Computed values

Task: estimate the an optimally tuned hybrid (PBE-based) result for SrY2O4 (strontium yttrium oxide) [Pnma].
Answer: optimally tuned α_SR 26.8 % and position variance ⟨r²⟩ − ⟨r⟩² of the tuning Wannier function 1.24 Å²

Task: estimate the isotropic Eliashberg theory in PBEsol result for Hf2GaC [P63/mmc].
Answer: T_c (isotropic Migdal–Eliashberg) 0.0 K

Q: What does r2SCAN give for a (0001) slab of Rb3NaRu2O8 (rubidium sodium ruthenium oxide) [P-3m1]?
A: The surface energy is 0.34 J/m^2.

Task: estimate the r2SCAN result for CdGaSbTe [Pmn21] (gap: HSE06, wavelength: 589, thickness: 500).
Answer: theoretical Kane energy at the minimum direct band gap 4.94 eV

Task: estimate the r²SCAN's bands fitted to HSE06's (with spin-orbit coupling) result for CaCd2O3 (calcium cadmium oxide) [Cmcm].
Answer: HSE06 band gap of the underlying bands, including spin–orbit coupling 1.90 eV

Task: estimate the r2SCAN result for TiTa2Nb2 intermetallic [R-3m].
Answer: D_calc 11.09 g/cm³, signed distance to the hull of all other phases (positive above) 34 meV atom⁻¹, energy of cohesion 6.66 eV per atom and electronic density of states at the Fermi level N(E_F) 1.38 per eV per atom

Task: estimate the r²SCAN, from the optical spectrum result for Ho3Pd2Ga9 [Immm].
Answer: plasma frequency ω_p of the free electrons 2.92 eV

Q: What does r²SCANh give for Zn3V2O8 [Cmce]?
A: The optical permittivity ε_opt is 4.30, the lowest zone-center optical phonon frequency is 100 cm⁻¹ and the highest zone-centre vibrational frequency including the LO shift is 953 cm⁻¹.

Q: What does r²SCAN+rVV10 give for HfSeS [P3m1]?
A: The theoretical min. direct gap is 1.91 eV.

Task: estimate the HSE06 result for Be2InSbN4 [Pmn2_1].
Answer: theoretical min. direct gap 2.70 eV

Q: What does PBEsol give for BaAgIn4 intermetallic [Cmcm]?
A: The B_0 is 47 GPa.

Task: estimate the r2SCAN result for the (101) surface of Mg2NF [I41/amd].
Answer: surface energy 1.07 J/m^2

Q: What does the bands' velocities (r²SCAN, with PBEsol's spin-orbit correction) give for HfZrCN [R3m]?
A: The ħω_p (r2SCAN, incl. any SOC correction) is 6.68 eV.

Task: estimate the DD-RSH-CAM with spin-orbit coupling result for Sr4Cu2O7 [P21/c].
Answer: theoretical lowest direct band-to-band transition energy minus band gap in DD-RSH-CAM 0.13 eV

Task: estimate the r2SCAN result for PdSn intermetallic [Pnma].
Answer: net spin moment 0.00 μB per atom

Task: estimate the r²SCAN+rVV10 result for KPb4S5 (potassium lead sulfide) [I4/m].
Answer: D_calc 6.58 g/cm³, signed distance to the hull of all other phases (positive above) 34 meV atom⁻¹, energy of cohesion 3.60 eV per atom and electronic density of states at the Fermi level N(E_F) 0.41 per eV per atom